Computed values

## AlHf2Re (Fm-3m)
r²SCAN+rVV10 results
density: 13.24 g/cm³
energy above competing phases: 77 meV/atom
cohesive energy: 6.68 eV/atom
states at Fermi level: 0.33 per eV per atom

## AgAsBa (P4/nmm)
r²SCAN+rVV10 results
density: 6.59 g/cm³
energy above competing phases: 119 meV/atom
cohesive energy: 3.65 eV/atom
states at Fermi level: 0.02 per eV per atom